Computed values

Formula  Case  Method  Remark  ⁶⁷Zn isotropic hyperfine parameter A_iso [MHz]  Principal ⁶⁷Zn hyperfine coupling constant of smallest magnitude [MHz]  Intermediate-magnitude ⁶⁷Zn A-tensor principal component [MHz]  Zinc-67 principal hyperfine parameter A of largest magnitude [MHz]
amorphous phase of InGaZnO4 (3 K/ps quench)  Zn atom (neighbours O at 1.93, 1.98, 2.05 and 2.20 Å; nearest metal Ga at 2.78 Å; 1.87 Å from the defect) at an O vacancy (charge +1; the missing O was bonded to 1 In, 1 Ga and 2 Zn; nearest metals Zn at 1.9 Å, Ga at 2.0 Å, In at 2.5 Å, Zn at 2.9 Å and Ga at 3.7 Å)  LAK on r2SCAN geometries  not checked against measurements; a learned potential made the glass; the isotropic part lacks core polarization; this form is never the stable one in HSE06  29.3  21.3  27.1  39.4
a-GaZnO (Ga:Zn = 1:1)  Zn atom (neighbours O at 1.98, 2.01 and 2.09 Å; nearest metal Zn at 2.73 Å; 1.57 Å from the defect) with the most spin in its sphere at an O vacancy (charge +1; the missing O was bonded to 1 Ga and 2 Zn; nearest metals Zn at 1.6 Å, Zn at 2.0 Å, Ga at 2.8 Å, Ga at 3.2 Å and Ga at 3.4 Å)  HSE06 on r2SCAN geometries  not checked against measurements; a learned potential made the glass; the isotropic part lacks core polarization; this form is never the stable one in HSE06  637  624  625  660
amorphous Ga-Zn oxide (Ga:Zn = 1:2)  Zn atom (neighbours O at 1.92, 2.01 and 2.03 Å; H at 1.61 Å; nearest metal Zn at 2.78 Å; 1.61 Å from the defect) at an O vacancy holding one H (charge 0; as H on metal; the missing O was bonded to 1 Ga and 3 Zn; nearest metals Ga at 2.0 Å, Zn at 2.0 Å, Zn at 2.3 Å, Zn at 2.6 Å and Ga at 3.5 Å)  LAK on r2SCAN geometries  not checked against measurements; a learned potential made the glass; the isotropic part lacks core polarization; this form is never the stable one in HSE06  28.4  26.5  27.0  31.6
In-Ga-Zn oxide (amorphous, 1:3:6 metal atomic ratio)  Zn atom (neighbours O at 1.92, 1.97 and 1.98 Å; nearest metal Zn at 2.99 Å; 1.75 Å from the defect) at an O vacancy (charge +1; the missing O was bonded to 1 Ga and 2 Zn; nearest metals Zn at 1.8 Å, Ga at 1.8 Å, Ga at 2.8 Å, Zn at 2.9 Å and Zn at 3.4 Å)  HSE06 on r2SCAN geometries  not checked against measurements; a learned potential made the glass; it may ionize in a larger cell; the isotropic part lacks core polarization; this form is never the stable one in HSE06  249  241  241  266
a-GaZnO (Ga:Zn = 1:5)  Zn atom (neighbours O at 1.94, 1.95, 1.98 and 2.00 Å; nearest metal Zn at 2.70 Å; 4.2 Å from the defect) at an O vacancy (charge +1; the missing O was bonded to 2 Ga and 1 Zn; nearest metals Ga at 1.4 Å, Ga at 1.7 Å, Zn at 2.6 Å, Zn at 3.1 Å and Zn at 3.2 Å)  HSE06 on r2SCAN geometries  not checked against measurements; a learned potential made the glass; the structure isn't a minimum in HSE06; the isotropic part lacks core polarization; this form is never the stable one in HSE06  6.2  4.7  5.1  8.9
a-InZnO (In:Zn = 1:3)  Zn atom (neighbours O at 1.92, 1.96, 1.99 and 2.04 Å; nearest metal Zn at 2.62 Å; 2.15 Å from the defect) at an O vacancy (charge +1; the missing O was bonded to 1 In and 3 Zn; nearest metals In at 1.9 Å, Zn at 2.2 Å, Zn at 2.5 Å, Zn at 2.5 Å and In at 3.3 Å)  DFT-r2SCAN  not checked against measurements; a learned potential made the glass; it may ionize in a larger cell; the isotropic part lacks core polarization; this form is never the stable one in HSE06  10.7  7.8  11.2  13.1